Calculated properties

| Crystal | Space group | Method | Linear specific heat coefficient at the r2SCAN level [mJ/(mol K²)] |
|---|---|---|---|
| Ru2BeSi | Fm-3m | r2SCAN with the coupling to phonons | 8.59 |
| MgRhSb | F-43m | r2SCAN with the coupling to phonons | 5.90 |
| SbTl2 | P-62m | r2SCAN with the coupling to phonons | 4.17 |
| LiNb2Se4 | Pnnm | r2SCAN with the coupling to phonons | 15.95 |
| As2OsRh | Pmn21 | r2SCAN with the coupling to phonons | 3.93 |
| LaS2Sc | R-3m | r2SCAN with the coupling to phonons | 5.71 |
| Sr3Hg2 | P4/mbm | r2SCAN with the coupling to phonons | 13.13 |
| MoSi2-type HfPd2 | - | r2SCAN with the coupling to phonons | 5.52 |